formula; symmetry; system; expt.; functional; remark; result
SrHgPb intermetallic; P6_3mc; (11-20) surface plane, 10.0 Å slab; -; rev-vdW-DF2; doubtful: it includes the strain energy of another functional's geometry; specific surface energy 0.7 J m⁻²
Ta2MoGa; P4/mmm; (110) surface, 4.7 Å film; -; hybrid DFT (HSE06); doubtful: it includes the strain energy of another functional's geometry; specific surface energy 2.2 J m⁻²
LaCu4P3 (lanthanum copper phosphide); P4/mmm; As at the P position (4-fold site), 1 in every 12 substituted; -; hybrid DFT (HSE06); doubtful: it includes the strain energy of another functional's geometry; energy of substitution 0.1 eV
PtSnS; Pca21; -; -; SevenNet-0 (machine-learned potential); -; "G_VRH 27.69 GPa; isotropic Young's modulus in the Voigt–Reuss–Hill (VRH) scheme 77.15 GPa; ν_VRH 0.393; polycrystalline longitudinal sound velocity 4.038 km s⁻¹; transverse sound velocity vt of the polycrystalline aggregate 1.693 km s⁻¹; ΘD (elastic) 210.7 K"
Li3ClI2; Imm2; Se substituting for I, 1 in 10; -; hybrid DFT (HSE06); -; "calculated width of the largest electronic gap close to EF 3.265 eV; calculated energy gap between occupied and unoccupied states 1.699 eV; total spin moment ms of the cell 1 Bohr magnetons; largest on-site spin moment 0.561 Bohr magnetons"
Pt2B; Pnnm; -; -; r2SCAN+SOC; -; D(E) averaged from about 0.2 eV below to about 0.2 eV above EF 0.245 states/eV per atom
SrCaGa4O8 (strontium calcium gallium oxide); Imm2; neutral O-site vacancy (site 2 of 3), supercell size: 28 atoms, reference: pure elements; -; DFT (PBEsol); -; E_form 3.6 eV
(100) SrAu2SiSe4 surface; I222; 16.4 Å slab; -; HISS; -; calculated E_gap 2.2 eV
(11-20) In3Ga2As4Sb surface; R3m; 8.5 Å slab; -; DFT (PBEsol); -; specific surface energy 0.5 J m⁻²
Mg2AuAg intermetallic; Fm-3m; Ca at the Mg position, 1 in every 16 substituted; -; DFT (r2SCAN); -; D(E) averaged from about 0.4 eV below to about 0.4 eV above EF 0.277 states/eV per atom
Sr2MgAu4Ge3 (strontium magnesium gold germanide); C222; Sn at the Ge position (4-fold site), 1 in every 9 substituted; -; DFT (LDA); -; D(E) averaged from about 0.4 eV below to about 0.4 eV above EF 0.417 states/eV per atom
HfCoNiIn intermetallic; F-43m; -; -; hybrid DFT (HSE06); doubtful: it includes the strain energy of another functional's geometry; enthalpy of formation -0.5 eV atom⁻¹
Ta3AlC2 MAX phase; -; Pt at the Al position, 1 in every 8 substituted; -; BEEF-vdW; -; D(E) averaged from about 0.4 eV below to about 0.4 eV above EF 0.341 states/eV per atom
ordered Ge0.4Si0.6; I-4m2; neutral Si-site vacancy (site 2 of 3), Ge-rich limit, 30-atom supercell; -; AM05; doubtful: it includes the strain energy of another functional's geometry; E_form 3.5 eV
ZnO; Pnma; (001) surface, 10.4 Å film; ZnO (wurtzite, P63mc): electron affinity 4.57 eV (298 K); r2SCAN+D3(BJ); -; EA 3.9 eV
(11-20) Fr2HCl surface; R-3m; 14.2 Å slab; -; GAM; -; EA 1.1 eV
Mo2Ru3Si3Ge2; P2/m; -; -; DFT (PBEsol); -; D(E) averaged from about 0.4 eV below to about 0.4 eV above EF 0.630 states/eV per atom
Nb2Mn2Ni2AlGa; P-4m2; -; -; DFT (LDA); -; calculated E_gap 0.0 eV
Cu4Zn2Sn2SeS7; Cc; far pair; -; B3PW91; -; "calculated width of the largest electronic gap close to EF 1.542 eV; calculated energy gap between occupied and unoccupied states 1.542 eV"
Y3Ni2Zn; P4/mmm; -; -; DFT (PBEsol); -; enthalpy of formation -0.4 eV atom⁻¹
Ca2Cu2Ga intermetallic; C2/c; (100) surface plane, 13.7 Å slab; -; DFT (LDA); -; D(E) averaged from about 0.2 eV below to about 0.2 eV above EF 0.547 states/eV per atom
Mg8Pt2Bi3 intermetallic; Cmmm; (100) surface plane, 13.4 Å slab; -; DFT (PBEsol); -; D(E) averaged from about 0.2 eV below to about 0.2 eV above EF 0.305 states/eV per atom
KV2Br5Cl; Cm; -; -; DFT (r2SCAN); -; atomic volume 31 Å³ per atom
Mg3Y3IrAgCu; P3; -; -; HSEsol; -; D(E) averaged from about 0.4 eV below to about 0.4 eV above EF 0.644 states/eV per atom